Simulation summary

Task: estimate the HSE06 result for N_{B} in hexagonal boron nitride (at the measured lattice, charge -1, spin 1/2, about Cs symmetry, nucleus: B with 3 N at 1.44 to 1.46 Å, 4.45 Å from the atom with the most spin, mean of 2 alike) (remark: a lower, rearranged state exists; in a test radical the isotropic part was over 25% off the all-electron value).
Answer: ¹¹B isotropic HFCC 1.65 MHz and dipolar hyperfine coupling T of ¹¹B (A∥ = a_iso + 2T) 0.38 MHz

Q: What does ωB97M-V//ωB97X-D3(BJ) give for SiH3OCH3 + H2 → SiH4 + CH3OH (gas-phase protonolysis)?
A: The heat of reaction ΔH at 298 K is 75.8 kJ mol⁻¹, the Gibbs free energy of reaction at 100 °C and 1 bar is 69.7 kJ mol⁻¹, the Gibbs free energy of reaction at 200 °C and 1 bar is 68.3 kJ mol⁻¹, the Gibbs free energy of reaction at 300 °C and 1 bar is 67.1 kJ mol⁻¹ and the Gibbs free energy of reaction at 400 °C and 1 bar is 66.2 kJ mol⁻¹.

Q: What does RPBE//rev-vdW-DF2 give for SiOC(CH3)(CHC(CH3)(O)) adsorbed on Sc/Si-terminated ScSi(010) (axes c < a < b) (remark: the same calculation in rev-vdW-DF2 missed its lab check)?
A: The formation energy with CH4(g), H2O(g), SiH4(g) and H2(g) as reference species is 4.90 eV.

Task: estimate the one-shot HSE06 on r2SCAN+rVV10 orbitals and geometries result for an m-Hf0.5Zr0.5O2 (110) slab in vacuum (P21/c, 8 cation layers) (alternating Hf and Zr planes, 1 HF adsorbed per 38 Å² cell on each surface) (remark: not checked against measurements; sensitive to the arrangement of H).
Answer: IE shift vs. bare film (from bulk Ev, avg. of both faces) 1.57 eV

Task: estimate the PBEsol on HSE06 geometries result for Al_{C}-V_{C} in diamond (carbon) (charge -2, spin 1/2, about C2h symmetry, nucleus: C with 4 C at 1.53 to 1.55 Å, 2.45 Å from the atom with the most spin, mean of 4 alike) (remark: not a gapped ground state in this method).
Answer: ¹³C Fermi contact term a 6.09 MHz, ¹³C anisotropic hyperfine parameter b (A∥ = a + 2b) 1.53 MHz and spin density integrated over the atom's Voronoi cell 0.010 electrons

Task: estimate the r²SCAN result for an O atom (bonded to 1 Ga and 2 Zn; to 2 Ga and 1 Zn without the defect; 3.49 Å from the defect) at interstitial H (charge +1; as a hydroxyl; nearest metals Ga at 2.5 Å, Zn at 2.6 Å, Ga at 2.7 Å, In at 2.7 Å and In at 2.8 Å) in amorphous indium gallium zinc oxide with an atomic ratio of In:Ga:Zn = 1:1:2 (remark: not checked against measurements; a learned potential made the glass; includes a lasting rearrangement of the glass; without the cell's charged background, about 0.2 eV higher per unit of positive charge; with the core hole its sign may differ).
Answer: ΔEB(O 1s, initial state) with respect to the pristine-film O average 0.12 eV and initial-state contribution to the O 1s binding energy shift, referenced to the same atom with no defect present 0.29 eV

Q: What does optB88-vdW on rev-vdW-DF2 geometries give for an ordered monolayer of the thiol C4H10S (R-SH → RS* + ½ H2, R = butyl) on clean Re(0001) (remark: this kind of calculation missed its lab check)?
A: The packing density with the lowest energy per molecule among 3.81, 4.36 and 5.08 is 4.36 molecules/nm².

Q: What does LAK on r2SCAN geometries give for C-doped BP (F-43m, 3.12% of B sites substituted, 1.3×10²¹ cm⁻³) (non-SOC calculation, ordered array of neutral impurities, host at its undoped r2SCAN lattice constants) (remark: the same calculation in HSE06 missed its lab check)?
A: The optical effective mass of the undoped host in the rigid-band approximation at the same electron concentration is 0.416 mₑ and the unscreened free-carrier plasma energy from rigid filling of the undoped host's conduction bands to the same electron concentration is 2.11 eV.

Task: estimate the HSE06 on r2SCAN geometries result for an O atom (bonded to 3 Ga; 3.33 Å from the defect) (the lower in coupling of 2 such) at an O vacancy holding one H (charge +1; as H on metal; the missing O was bonded to 3 Ga; nearest metals Ga at 1.8 Å, Ga at 2.1 Å, Ga at 2.4 Å, Ga at 3.2 Å and Ga at 3.5 Å) in amorphous form of Ga2O3 (remark: such values missed their lab check; a learned potential made the glass).
Answer: ¹⁷O quadrupolar coupling constant C_Q 4.68 MHz

Q: What does rev-vdW-DF2 give for the reaction SiCH3* + H* → CH4* + Si* on Si-terminated tetragonal MoSi2(112) precovered with 14.5 O per nm² (surface cell area 1.24 nm²) (remark: not checked against measurements; the surface itself rearranges; the layer rearranges into a higher form than its reference, and a lower one may exist; the layer has a lower arrangement that the search missed; may include a further rebuilding of the surface)?
A: The ΔEr (each adsorbed species calculated separately) is 0.12 eV.

Q: What does binary-encounter-Bethe (BEB) theory on G0W0 levels//ωB97X-D3(BJ) give for gaseous InCl2(NH3) (name: amminedichloroindium) (remark: not checked against measurements)?
A: The Maxwell-averaged electron ionisation rate coefficient ⟨σv⟩ at Te = 2 eV is 5.7e-16 m³/s, the Maxwell-averaged electron ionisation rate coefficient ⟨σv⟩ at Te = 3 eV is 4.2e-15 m³/s, the Maxwell-averaged electron ionisation rate coefficient ⟨σv⟩ at Te = 5 eV is 2.4e-14 m³/s and the Maxwell-averaged electron ionisation rate coefficient ⟨σv⟩ at Te = 10 eV is 1.1e-13 m³/s.

Q: What does r²SCAN give for an O atom (bonded to 3 Ga; 3.95 Å from the defect) at interstitial H (charge +1; as a hydroxyl; nearest metals Ga at 2.4 Å, Ga at 2.4 Å, Ga at 2.8 Å, Ga at 3.0 Å and Ga at 3.1 Å) in gallium zinc oxide (amorphous, 5 Ga per 1 Zn) (remark: such values missed their lab check; a learned potential made the glass)?
A: The ¹⁷O quadrupolar coupling constant C_Q is 5.36 MHz and the EFG tensor asymmetry is 0.44.

Task: estimate the G0W0@ωB97X-D3(BJ)//ωB97X-D3(BJ) result for gaseous Ni(dmap)2 (name: bis(1-dimethylamino-2-propoxo)nickel) (remark: not checked against measurements).
Answer: IE of occupied level 25, numbered from the top with degenerate levels merged 20.1 eV, IE of occupied level 26, numbered from the top with degenerate levels merged 22.4 eV, IE of occupied level 27, numbered from the top with degenerate levels merged 23.1 eV, IE of occupied level 28, numbered from the top with degenerate levels merged 23.7 eV, IE of occupied level 29, numbered from the top with degenerate levels merged 28.3 eV and IE of occupied level 30, numbered from the top with degenerate levels merged 29.3 eV

Task: estimate the r2SCAN+rVV10 result for the reaction Cd* + 2 F* + SiH4(g) → Cd vacancy + CdHF(g) + SiH3F(g) at a top Cd atom (originally bonded to 7 F) on CdF2(111) (1.50 nm² surface cell) (remark: this method missed its lab check on which materials etch).
Answer: overall reaction energy per removed atom 3.59 eV

Q: What does rev-vdW-DF2 give for ScCp3 adsorbed on Al/Sc-terminated Al3Sc(111) precovered with 3.4 C2H5 per nm² (surface cell area 2.03 nm²) (remark: the layer rearranges into a higher form than its reference, and a lower one may exist)?
A: The total net Bader charge summed over the adsorbate atoms is -0.29 e, the work function change upon adsorption, ΔΦ is -0.37 eV and the highest unscaled harmonic adsorbate frequency ω_max is 3158 cm^-1.

Task: estimate the r2SCAN+rVV10 result for the removal of one surface atom as GeH(g) on dimerized Ge(100)-(2×1) surface with one H per dimer atom, after 1.6 O/nm² are adsorbed (1.28 nm² surface cell) (remark: not checked against measurements; a rebuilt layer, which a real surface needn't reach; an upper bound).
Answer: removal energy at the easiest site found, with any ligands taken from the surface 5.21 eV